compound, system, method, remark, result
baddeleyite (O2Zr), "Al_{Zr}–Al_{Zr} center, charge -1, spin 1/2, about C1 symmetry, nucleus: Zr with 7 O at 2.09 to 2.25 Å, 4.0 Å from the atom with the most spin", r²SCAN on HSE06 geometries, this charge is never the stable one; the isotropic part is numerically unsure by about 3 MHz; the isotropic part lacks core polarization; in a test radical the isotropic part was over 25% off the all-electron value, isotropic ⁹¹Zr hyperfine coupling a 0.12 MHz
a-SiC:H with 42 at.% H (modeled as Si40C44H60), "reaction Si-Si + HBr → Si-Br + H-Si of one molecule with one Si-Si bond, mean over 3 typical bonds", PBE0-D3(BJ) on r²SCAN+rVV10 geometries, the same calculation in r2SCAN+rVV10 missed its lab check on reaction energies; the glass is a bond-switching model; many such bonds gave no path, "reaction energy (from the free gas and the empty glass, negative if favourable) 0.38 eV"
near-interfacial O atom occupying one C site in a stack of SiO2 on the polar planes of 4H-SiC, "6.2 Å into the 4H-SiC from interface 2, the C face, (000-1), of 4H-SiC against SiO2, at a site bonded to 4 Si", TASK, one site in one model; the same calculation in HSE06 missed its lab check, effective correlation energy U (charge +1) 0.26 eV
GeSe in non-crystalline form, "reaction Ge-Se + HF → Ge-F + H-Se of one molecule with one Ge-Se bond, at one 2.55 Å bond picked for a low transition state, with the attacked Ge bonded to 2 Se, and the leaving Se to 2 Ge at an angle of 107° to the bond", r²SCAN+rVV10, not checked against measurements; a learned potential made the glass, energy of the molecule beside the bond before it reacts (relative to the free gas and the empty glass) -0.37 eV
"indium zinc oxide (amorphous, 2 In per 1 Zn)", "In atom (bonded to 5 O; to 6 O without the defect; 2.25 Å from the defect) at an O vacancy (charge +2; the missing O was bonded to 4 In and 1 Zn; nearest metals In at 2.3 Å, In at 2.3 Å, Zn at 2.4 Å, In at 2.4 Å and In at 2.5 Å)", DFT-r2SCAN, "such values missed their lab check, which had only other elements; a learned potential made the glass", quadrupole coupling C_Q of ¹¹⁵In -227 MHz; field-gradient asymmetry η 0.42
reaction Ir(EtCp)(chd)* → Ir(EtCp)* + chd* on Ir(111) precovered with 5.6 CO per nm², "1.61 nm² cell, chd: 1,3-cyclohexadiene", harmonic transition-state theory on rev-vdW-DF2, "this method missed its lab check on clean surfaces' barriers; the barrier may be too high, as the path starts above the reactants' lowest state; any barrier to entering the layer is left out; DFT didn't follow the whole path; may be too fast, as any rise to the separated fragments isn't counted", "log10 of the reaction probability per collision from the gas (300 °C, if the layer doesn't block it) -6.7"
"indium gallium oxide (amorphous, 1 In per 2 Ga)", "O atom (bonded to 1 In and 2 Ga; 2.91 Å from the defect) at an O vacancy (charge 0; the missing O was bonded to 3 Ga; nearest metals Ga at 1.6 Å, Ga at 1.7 Å, Ga at 2.3 Å, Ga at 2.9 Å and Ga at 3.1 Å)", DFT-r2SCAN, not checked against measurements; a learned potential made the glass; with the core hole its sign may differ, initial-state O 1s binding-energy shift (relative to its element's mean in the defect-free film) 0.18 eV; initial-state O 1s binding-energy shift (relative to the same atom without the defect) -0.19 eV
NH2 on PF3-precovered Rh(111) (3.0 PF3/nm²), 1.01 nm² cell, RPBE//rev-vdW-DF2, the same calculation in rev-vdW-DF2 missed its lab check on clean surfaces, formation energy (against NH3(g) and H2(g)) 0.07 eV; change in adsorption energy from the clean surface (positive if weaker) -0.01 eV